DFT results

When Sn-doped InAlP2 (P-4m2, 6.25% of Al sites substituted, 6.8×10²⁰ cm⁻³) (ordered-alloy model without spin-orbit coupling, periodic arrangement of neutral dopant atoms, undoped bulk r2SCAN cell dimensions) is calculated with TASK on r2SCAN geometries (remark: not checked against measurements), the VBM energy of the doped crystal relative to the pristine VBM, after alignment at the host cores is -0.020 eV, the retained spectral weight at the valence band maximum (VBM) is 99 %, the Sn contribution to the valence band maximum is 0.5 %, the Ev(minority spin) − Ev(majority spin) is 0.023 eV, the change in CBM energy due to doping, with the host atom cores as reference is -0.032 eV and the retained spectral weight at the conduction band minimum (CBM) is 99 %. When Si3Ge (P-4m2) with Be on 2.08% of the Si sites (7.5×10²⁰ cm⁻³) (ordered alloy, periodic array of neutral dopants, site beside 2 Si and 2 Ge, at the undoped r2SCAN lattice, site symmetry mm2, no spin-orbit coupling) is calculated with TASK on r2SCAN geometries (remark: not checked against measurements; another form is close in energy, and other methods may prefer it), the VBM energy of the doped crystal relative to the pristine VBM, after alignment at the host cores is 0.203 eV, the retained spectral weight at the valence band maximum (VBM) is 95 %, the Be contribution to the valence band maximum is 2.9 %, the change in CBM energy due to doping, with the host atom cores as reference is 0.107 eV, the retained spectral weight at the conduction band minimum (CBM) is 98 % and the Be character of the CBM is 0.7 %. We ran TASK on r2SCAN geometries on Hf-doped Zn2SnO4 (P4122), 12.5% Hf_Zn, 3.1×10²¹ cm⁻³ (neutral dopants periodically arranged on sites of symmetry 1 with 6-fold oxygen coordination, undoped lattice constants from r2SCAN, SOC omitted) (remark: not checked against measurements; another form is close in energy, and other methods may prefer it) and found that its VBM energy of the doped crystal relative to the pristine VBM, after alignment at the host cores is -0.095 eV, its retained spectral weight at the valence band maximum (VBM) is 64 % and its Hf contribution to the valence band maximum is 0.3 %. When BP (F-43m) with Ge on 1.56% of the P sites (6.7×10²⁰ cm⁻³) (periodic array of neutral dopants, at the undoped r2SCAN lattice, no spin-orbit coupling) is calculated with r²SCAN (remark: not checked against measurements), the VBM energy of the doped crystal relative to the pristine VBM, after alignment at the host cores is 0.132 eV, the retained spectral weight at the valence band maximum (VBM) is 90 %, the Ge contribution to the valence band maximum is 4.5 %, the change in CBM energy due to doping, with the host atom cores as reference is 0.038 eV, the retained spectral weight at the conduction band minimum (CBM) is 99 % and the Ge character of the CBM is 0.5 %. When 2H-MoS2 (P63/mmc) substitutionally doped with antimony to 7.7×10²⁰ cm⁻³ (2.08% of the sulfur sites) (bulk layered host at its undoped r2SCAN+rVV10 lattice constants, regularly spaced neutral dopants, without spin-orbit effects) is calculated with LAK on r2SCAN+rVV10 geometries (remark: not checked against measurements), the VBM energy of the doped crystal relative to the pristine VBM, after alignment at the host cores is 0.089 eV, the retained spectral weight at the valence band maximum (VBM) is 95 %, the Sb contribution to the valence band maximum is 3.0 %, the change in CBM energy due to doping, with the host atom cores as reference is 0.005 eV, the retained spectral weight at the conduction band minimum (CBM) is 96 % and the Sb character of the CBM is 0.6 %. We ran r²SCAN on Zn-doped Ge (Fd-3m, 6.8×10²⁰ cm⁻³, 1.56 at.% substitutional Zn) (periodically doped with neutral impurities, r2SCAN cell parameters from before doping, excluding SOC, CB edge read at the L point) (remark: not checked against measurements) and found that its VBM energy of the doped crystal relative to the pristine VBM, after alignment at the host cores is 0.197 eV, its retained spectral weight at the valence band maximum (VBM) is 90 %, its Zn contribution to the valence band maximum is 3.8 %, its change in CBM energy due to doping, with the host atom cores as reference is 0.087 eV, its retained spectral weight at the conduction band minimum (CBM) is 95 % and its Zn character of the CBM is 0.6 %. When In-site-doped InSb (F-43m) with 4.5×10²⁰ Ca atoms per cm³ (3.12% of that sublattice) (ordered doping with neutral centers, lattice parameters constrained to undoped r2SCAN+rVV10 values, excluding spin-orbit coupling) is calculated with LAK on r2SCAN geometries (remark: not checked against measurements), the VBM energy of the doped crystal relative to the pristine VBM, after alignment at the host cores is 0.021 eV, the retained spectral weight at the valence band maximum (VBM) is 97 %, the Ca contribution to the valence band maximum is 1.4 %, the change in CBM energy due to doping, with the host atom cores as reference is 0.091 eV, the retained spectral weight at the conduction band minimum (CBM) is 90 % and the Ca character of the CBM is 0.1 %. We ran TASK on r2SCAN geometries on CdTe (F-43m) with N on 6.25% of the Te sites (9.0×10²⁰ cm⁻³) (periodic array of neutral dopants, at the undoped r2SCAN+rVV10 lattice, no spin-orbit coupling) (remark: not checked against measurements) and found that its VBM energy of the doped crystal relative to the pristine VBM, after alignment at the host cores is 0.000 eV, its retained spectral weight at the valence band maximum (VBM) is 91 %, its N contribution to the valence band maximum is 4.6 %, its change in CBM energy due to doping, with the host atom cores as reference is -0.400 eV, its retained spectral weight at the conduction band minimum (CBM) is 84 % and its N character of the CBM is 4.7 %. When wurtzite CdSe (P63mc) with Br on 6.25% of the Se sites (1.1×10²¹ cm⁻³) (periodic array of neutral dopants, at the undoped r2SCAN+rVV10 lattice, no spin-orbit coupling) is calculated with HSE06 on r2SCAN geometries (remark: not checked against measurements), the VBM energy of the doped crystal relative to the pristine VBM, after alignment at the host cores is -0.059 eV, the retained spectral weight at the valence band maximum (VBM) is 89 %, the Br contribution to the valence band maximum is 0.5 %, the change in CBM energy due to doping, with the host atom cores as reference is -0.196 eV, the retained spectral weight at the conduction band minimum (CBM) is 99 % and the Br character of the CBM is 1.9 %. We ran LAK on r2SCAN geometries on Cd-doped AlAs (F-43m, 6.25% of Al sites substituted, 1.4×10²¹ cm⁻³) (periodically repeated neutral dopants, lattice constants fixed at the undoped r2SCAN values, no SOC) (remark: not checked against measurements) and found that its VBM energy of the doped crystal relative to the pristine VBM, after alignment at the host cores is 0.231 eV, its retained spectral weight at the valence band maximum (VBM) is 80 %, its Cd contribution to the valence band maximum is 7.2 %, its change in CBM energy due to doping, with the host atom cores as reference is 0.101 eV, its retained spectral weight at the conduction band minimum (CBM) is 97 % and its Cd character of the CBM is 3.0 %. When α-Ga2O3 (R-3c) containing 2.6×10²¹ cm⁻³ substitutional Sb on Ga sites (6.25% site fraction) (periodically repeated neutral dopants, lattice constants fixed at the undoped r2SCAN values, no SOC) is calculated with HSE06 on r2SCAN geometries (remark: not checked against measurements), the VBM energy of the doped crystal relative to the pristine VBM, after alignment at the host cores is -0.050 eV, the retained spectral weight at the valence band maximum (VBM) is 94 % and the Sb contribution to the valence band maximum is 0.7 %. We ran HSE06 on r2SCAN geometries on CdS:In (wurtzite, P6₃mc) with In replacing 2.78% of the Cd atoms (5.5×10²⁰ cm⁻³) (ordered doping with neutral centers, lattice parameters constrained to undoped r2SCAN+rVV10 values, excluding spin-orbit coupling) (remark: not checked against measurements) and found that its VBM energy of the doped crystal relative to the pristine VBM, after alignment at the host cores is -0.031 eV, its retained spectral weight at the valence band maximum (VBM) is 97 %, its In contribution to the valence band maximum is 0.2 %, its change in CBM energy due to doping, with the host atom cores as reference is -0.153 eV, its retained spectral weight at the conduction band minimum (CBM) is 97 % and its In character of the CBM is 5.3 %. When Al-site-doped AlAs (F-43m) with 6.8×10²⁰ Mg atoms per cm³ (3.12% of that sublattice) (periodically repeated neutral dopants, lattice constants fixed at the undoped r2SCAN values, no SOC) is calculated with r²SCAN (remark: not checked against measurements), the VBM energy of the doped crystal relative to the pristine VBM, after alignment at the host cores is 0.074 eV, the retained spectral weight at the valence band maximum (VBM) is 94 %, the Mg contribution to the valence band maximum is 0.8 %, the change in CBM energy due to doping, with the host atom cores as reference is 0.050 eV, the retained spectral weight at the conduction band minimum (CBM) is 99 % and the Mg character of the CBM is 0.5 %. We ran r²SCAN on Zn-doped GaAlAs2 (P-4m2, 3.12% of Al sites substituted, 3.4×10²⁰ cm⁻³) (ordered-alloy model without spin-orbit coupling, periodic arrangement of neutral dopant atoms, undoped bulk r2SCAN cell dimensions) (remark: not checked against measurements) and found that its VBM energy of the doped crystal relative to the pristine VBM, after alignment at the host cores is 0.066 eV, its retained spectral weight at the valence band maximum (VBM) is 93 %, its Zn contribution to the valence band maximum is 1.9 %, its change in CBM energy due to doping, with the host atom cores as reference is 0.022 eV, its retained spectral weight at the conduction band minimum (CBM) is 99 % and its Zn character of the CBM is 0.1 %. We ran TASK on r2SCAN+rVV10 geometries on 2H-MoSe2 (P63/mmc) with Ru on 4.17% of the Mo sites (6.7×10²⁰ cm⁻³) (bulk layered crystal, periodic array of neutral dopants, at the undoped r2SCAN+rVV10 lattice, site symmetry mm2, no spin-orbit coupling) (remark: not checked against measurements; another form is close in energy, and other methods may prefer it) and found that its VBM energy of the doped crystal relative to the pristine VBM, after alignment at the host cores is -0.076 eV, its retained spectral weight at the valence band maximum (VBM) is 87 %, its Ru contribution to the valence band maximum is 5.3 %, its change in CBM energy due to doping, with the host atom cores as reference is -0.020 eV, its retained spectral weight at the conduction band minimum (CBM) is 70 % and its Ru character of the CBM is 1.9 %. We ran LAK on r2SCAN geometries on hafnium-doped cubic SrTiO3 (space group Pm-3m), 3.7% Ti-site substitution, 6.2×10²⁰ cm⁻³ (periodically repeated neutral dopants, lattice constants fixed at the undoped r2SCAN values, no SOC) (remark: not checked against measurements; forms that distort the whole host were lower) and found that its VBM energy of the doped crystal relative to the pristine VBM, after alignment at the host cores is -0.015 eV, its retained spectral weight at the valence band maximum (VBM) is 100 %, its Hf contribution to the valence band maximum is 0.0 %, its change in CBM energy due to doping, with the host atom cores as reference is 0.021 eV, its retained spectral weight at the conduction band minimum (CBM) is 89 % and its Hf character of the CBM is 0.2 %. When cubic BN (F-43m) with Mg on 6.25% of the B sites (5.3×10²¹ cm⁻³) (periodic array of neutral dopants, at the undoped r2SCAN lattice, no spin-orbit coupling) is calculated with HSE06 on r2SCAN geometries (remark: not checked against measurements), the VBM energy of the doped crystal relative to the pristine VBM, after alignment at the host cores is 0.477 eV, the retained spectral weight at the valence band maximum (VBM) is 74 %, the Mg contribution to the valence band maximum is 2.9 %, the change in CBM energy due to doping, with the host atom cores as reference is 0.065 eV, the retained spectral weight at the conduction band minimum (CBM) is 95 % and the Mg character of the CBM is 4.9 %. We ran LAK on r2SCAN geometries on cubic BN (F-43m) with C on 1.56% of the B sites (1.3×10²¹ cm⁻³) (periodic array of neutral dopants, at the undoped r2SCAN lattice, site symmetry 3m, no spin-orbit coupling) (remark: not checked against measurements) and found that its VBM energy of the doped crystal relative to the pristine VBM, after alignment at the host cores is 0.058 eV, its retained spectral weight at the valence band maximum (VBM) is 84 %, its C contribution to the valence band maximum is 0.7 %, its Ev(minority spin) − Ev(majority spin) is 0.035 eV, its change in CBM energy due to doping, with the host atom cores as reference is -0.010 eV and its retained spectral weight at the conduction band minimum (CBM) is 91 %. When InN:Se (P63mc, [Se] = 2.0×10²¹ cm⁻³, 6.25% of N sites) (periodically repeated neutral dopants, lattice constants fixed at the undoped r2SCAN values, no SOC) is calculated with LAK on r2SCAN geometries (remark: not checked against measurements), the VBM energy of the doped crystal relative to the pristine VBM, after alignment at the host cores is -0.064 eV, the retained spectral weight at the valence band maximum (VBM) is 93 %, the Se contribution to the valence band maximum is 2.8 %, the change in CBM energy due to doping, with the host atom cores as reference is -0.054 eV, the retained spectral weight at the conduction band minimum (CBM) is 94 % and the Se character of the CBM is 1.4 %. When tungsten-doped Zn2SnO4 (P4122) (W on 6.25% of Sn sites, 7.7 × 10²⁰ W atoms per cm³) (periodically repeated neutral dopants, lattice constants fixed at the undoped r2SCAN values, no SOC) is calculated with TASK on r2SCAN geometries (remark: not checked against measurements; dopant states pin the Fermi level, so the carrier count is an estimate), the VBM energy of the doped crystal relative to the pristine VBM, after alignment at the host cores is -0.019 eV, the retained spectral weight at the valence band maximum (VBM) is 98 %, the W contribution to the valence band maximum is 0.1 %, the Ev(minority spin) − Ev(majority spin) is 0.003 eV, the change in CBM energy due to doping, with the host atom cores as reference is 0.054 eV and the retained spectral weight at the conduction band minimum (CBM) is 70 %. We ran TASK on r2SCAN geometries on α-Ga2O3 (R-3c) containing 2.6×10²¹ cm⁻³ substitutional Nb on Ga sites (6.25% site fraction) (periodically repeated neutral dopants, lattice constants fixed at the undoped r2SCAN values, no SOC) (remark: not checked against measurements) and found that its VBM energy of the doped crystal relative to the pristine VBM, after alignment at the host cores is -0.080 eV, its retained spectral weight at the valence band maximum (VBM) is 94 %, its Nb contribution to the valence band maximum is 0.3 %, its Ev(minority spin) − Ev(majority spin) is 0.009 eV, its change in CBM energy due to doping, with the host atom cores as reference is 0.212 eV and its retained spectral weight at the conduction band minimum (CBM) is 93 %. We ran r²SCAN on Pb-doped Si3Ge (P-4m2, 1.04% of Si sites substituted, 3.8×10²⁰ cm⁻³) (ordered alloy, periodic neutral dopants, 2Si+2Ge neighbor site, undoped r2SCAN lattice parameters, site sym. mm2, w/o SOC) (remark: not checked against measurements; another form is close in energy, and other methods may prefer it) and found that its VBM energy of the doped crystal relative to the pristine VBM, after alignment at the host cores is 0.037 eV, its retained spectral weight at the valence band maximum (VBM) is 96 %, its Pb contribution to the valence band maximum is 2.8 %, its change in CBM energy due to doping, with the host atom cores as reference is 0.003 eV, its retained spectral weight at the conduction band minimum (CBM) is 99 % and its Pb character of the CBM is 0.5 %. We ran TASK on r2SCAN geometries on Si-site-doped SiGe (F-43m) with 3.7×10²⁰ Se atoms per cm³ (1.56% of that sublattice) (ordered alloy at its undoped r2SCAN lattice constants, regularly spaced neutral dopants with local -43m symmetry, without spin-orbit effects) (remark: not checked against measurements; its carriers are neither clearly free nor bound) and found that its VBM energy of the doped crystal relative to the pristine VBM, after alignment at the host cores is -0.048 eV, its retained spectral weight at the valence band maximum (VBM) is 98 % and its Se contribution to the valence band maximum is 0.9 %. We ran HSE06 on r2SCAN+rVV10 geometries on 2H-MoS2 (P63/mmc) substitutionally doped with oxygen to 7.7×10²⁰ cm⁻³ (2.08% of the sulfur sites) (bulk layered host at its undoped r2SCAN+rVV10 lattice constants, regularly spaced neutral dopants, without spin-orbit effects) (remark: not checked against measurements) and found that its VBM energy of the doped crystal relative to the pristine VBM, after alignment at the host cores is 0.020 eV, its retained spectral weight at the valence band maximum (VBM) is 98 %, its O contribution to the valence band maximum is 1.0 %, its change in CBM energy due to doping, with the host atom cores as reference is 0.035 eV, its retained spectral weight at the conduction band minimum (CBM) is 95 % and its O character of the CBM is 0.4 %. We ran HSE06 on r2SCAN geometries on Al-site-doped AlSb (F-43m) with 5.4×10²⁰ Si atoms per cm³ (3.12% of that sublattice) (ordered doping with neutral centers, lattice parameters constrained to undoped r2SCAN+rVV10 values, excluding spin-orbit coupling) (remark: not checked against measurements) and found that its VBM energy of the doped crystal relative to the pristine VBM, after alignment at the host cores is -0.021 eV, its retained spectral weight at the valence band maximum (VBM) is 100 %, its Si contribution to the valence band maximum is 0.4 % and its Ev(minority spin) − Ev(majority spin) is 0.009 eV. When Zn-site-doped ZnTe (F-43m) with 5.6×10²⁰ Al atoms per cm³ (3.12% of that sublattice) (ordered doping with neutral centers, lattice parameters constrained to undoped r2SCAN+rVV10 values, excluding spin-orbit coupling) is calculated with HSE06 on r2SCAN geometries (remark: not checked against measurements), the VBM energy of the doped crystal relative to the pristine VBM, after alignment at the host cores is -0.052 eV, the retained spectral weight at the valence band maximum (VBM) is 99 %, the Al contribution to the valence band maximum is 0.1 %, the change in CBM energy due to doping, with the host atom cores as reference is -0.098 eV, the retained spectral weight at the conduction band minimum (CBM) is 91 % and the Al character of the CBM is 5.3 %. When Al-site-doped AlP (F-43m) with 7.6×10²⁰ Mg atoms per cm³ (3.12% of that sublattice) (periodically repeated neutral dopants, lattice constants fixed at the undoped r2SCAN values, no SOC) is calculated with TASK on r2SCAN geometries (remark: not checked against measurements), the VBM energy of the doped crystal relative to the pristine VBM, after alignment at the host cores is 0.088 eV, the retained spectral weight at the valence band maximum (VBM) is 91 %, the Mg contribution to the valence band maximum is 0.8 %, the change in CBM energy due to doping, with the host atom cores as reference is 0.053 eV, the retained spectral weight at the conduction band minimum (CBM) is 99 % and the Mg character of the CBM is 0.4 %. We ran r²SCAN on Ga-site-doped GaAs (F-43m) with 6.9×10²⁰ Zr atoms per cm³ (3.12% of that sublattice) (periodically repeated neutral dopants, lattice constants fixed at the undoped r2SCAN values, no SOC) (remark: not checked against measurements) and found that its VBM energy of the doped crystal relative to the pristine VBM, after alignment at the host cores is -0.107 eV, its retained spectral weight at the valence band maximum (VBM) is 94 %, its Zr contribution to the valence band maximum is 2.9 %, its Ev(minority spin) − Ev(majority spin) is 0.010 eV, its change in CBM energy due to doping, with the host atom cores as reference is 0.039 eV and its retained spectral weight at the conduction band minimum (CBM) is 90 %. When P-site-doped AlP (F-43m) with 3.8×10²⁰ Se atoms per cm³ (1.56% of that sublattice) (periodically repeated neutral dopants, lattice constants fixed at the undoped r2SCAN values, no SOC) is calculated with TASK on r2SCAN geometries (remark: not checked against measurements), the VBM energy of the doped crystal relative to the pristine VBM, after alignment at the host cores is -0.024 eV, the retained spectral weight at the valence band maximum (VBM) is 98 %, the Se contribution to the valence band maximum is 0.4 %, the change in CBM energy due to doping, with the host atom cores as reference is -0.047 eV, the retained spectral weight at the conduction band minimum (CBM) is 99 % and the Se character of the CBM is 1.2 %. When cubic BN (F-43m) doped with Si on 3.12% of the N sites (2.7×10²¹ cm⁻³) (neutral dopant in a 3m configuration, repeated periodically, cell clamped at the dopant-free r2SCAN lattice, SO coupling ignored) is calculated with r²SCAN (remark: not checked against measurements; another form is close in energy, and other methods may prefer it), the VBM energy of the doped crystal relative to the pristine VBM, after alignment at the host cores is -0.414 eV, the retained spectral weight at the valence band maximum (VBM) is 69 %, the Si contribution to the valence band maximum is 2.8 %, the Ev(minority spin) − Ev(majority spin) is 0.065 eV, the change in CBM energy due to doping, with the host atom cores as reference is 0.000 eV and the retained spectral weight at the conduction band minimum (CBM) is 96 %. We ran LAK on r2SCAN geometries on α-Ga2O3 (R-3c) containing 1.3×10²¹ cm⁻³ substitutional Zr on Ga sites (3.12% site fraction) (periodically repeated neutral dopants, lattice constants fixed at the undoped r2SCAN values, no SOC) (remark: not checked against measurements) and found that its VBM energy of the doped crystal relative to the pristine VBM, after alignment at the host cores is -0.064 eV, its retained spectral weight at the valence band maximum (VBM) is 96 %, its Zr contribution to the valence band maximum is 0.1 %, its change in CBM energy due to doping, with the host atom cores as reference is 0.065 eV, its retained spectral weight at the conduction band minimum (CBM) is 96 % and its Zr character of the CBM is 0.4 %. When Si-substituted diamond (Fd-3m, Si/(Si+C) = 1.56%, Si content 2.8×10²¹ cm⁻³) (periodically repeated neutral dopants, lattice constants fixed at the undoped r2SCAN values, no SOC) is calculated with r²SCAN (remark: not checked against measurements), the VBM energy of the doped crystal relative to the pristine VBM, after alignment at the host cores is 0.124 eV, the retained spectral weight at the valence band maximum (VBM) is 94 %, the Si contribution to the valence band maximum is 3.3 %, the change in CBM energy due to doping, with the host atom cores as reference is -0.043 eV, the retained spectral weight at the conduction band minimum (CBM) is 97 % and the Si character of the CBM is 4.0 %.